amorphous SiO₂ with 4.1×10¹⁴ OH/cm², reaction [C5H9O2]* + Mo(CO)6 → [C5H9O2]Mo(CO)5* + CO at a full inhibitor layer of pivalic acid (bound by tBuCOOH + OH* → C5H9O2* + H2O; 2.8 per nm²), 1.45 nm² cell, gas at 10 Pa; transition-state theory on HSE06-D3(BJ)//r²SCAN+rVV10 (remark: not checked against measurements; one patch of a glass that a learned potential made; the slab has a lower form; with estimated vibrations); log10 of the net rate per site in s⁻¹ at 150 °C, for this reaction in the absence of competing ones: -11.4; log10 of the net rate per site in s⁻¹ at 250 °C, for this reaction in the absence of competing ones: -9.2; log10 of the net rate per site in s⁻¹ at 350 °C, for this reaction in the absence of competing ones: -7.7